Simulation summary

* 4H-silicon carbide, C-on-Si antisite defect next to a Ga-on-Si substitution, polytype 4H, total charge Q = -1, local symmetry Cs: RPBE at r2SCAN's lattice mean distance from C to 3 C neighbours (for the defect's C) 1.655 Å